Q: What does DFT (r2SCAN) give for Co substituting for Al at the Σ5 (310)[001] symmetric tilt grain boundary in θ-CuAl2 (1.1 solute atoms per nm²) (remark: may include another fault beside the boundary)?
A: The shortest Co-Al distance is 2.30 Å, the shortest Co-Cu distance is 2.55 Å, the Bader charge of the Co solute is -2.66 e and the expansion normal to the boundary, relative to the clean one is -0.10 Å.